Computed values

crystal; case; functional; remark; result
Ti(OH)F₂–OTi(OH)₃ + H2O (aqueous Ti–O cleavage, TiO₂ cluster model); 3 extra explicit H2O, pure water, hydrolysis reaction; LC-ωPBE-D3(BJ)/SMD//B3LYP-D4; "this method missed its lab check; the change with temperature is unreliable; the metal has fewer neighbors than in many solids, so may react far more easily than its film; the metal may hold too few waters; ωB97M-V's barriers on metals are below measured ones; forms with a further bridge, which can be much lower, were left out"; "per-bond log10 TST rate (rate in s⁻¹) in water alone at T = 80 °C 8.0; per-bond log10 TST rate (rate in s⁻¹) in water alone at T = 160 °C 7.9"
C diffusing along the (202̄1)[12̄10] STGB of hcp Ru; -; r2SCAN; this method missed its lab check; "ΔE_sub of C relative to the most stable C state there 1.60 eV; interstitial carbon energy relative to the most stable carbon state there 0.00 eV"
amorphous ternary oxide containing indium and zinc in a mole ratio of 2 to 1; "O atom (bonded to 1 In and 3 Zn; 3.19 Å from the defect) at an O vacancy (charge +2; the missing O was bonded to 4 In; nearest metals In at 2.3 Å, In at 2.4 Å, In at 2.5 Å, In at 2.8 Å and Zn at 3.4 Å)"; r2SCAN; "such values missed their lab check; a learned potential made the glass"; "C_Q (e²qQ/h) of ¹⁷O -2.78 MHz; EFG tensor asymmetry 0.50"
an O vacancy near the interface of HfO2 on Ge(001); 0.4 Å into the amorphous HfO2 from interface 1, the upper (001) face of Ge against HfO2; HSE06; "one site in one model; one charge is only metastable; a nearby site is lower; a lower state of another sort isn't counted; includes a wider rearrangement of the stack; the carrier is trapped on other atoms nearby; a lower structure may be missing; a broken-symmetry spin state; this method missed its lab check"; energy of the +2/+1 charge transition level above the valence-band maximum of germanium -0.10 eV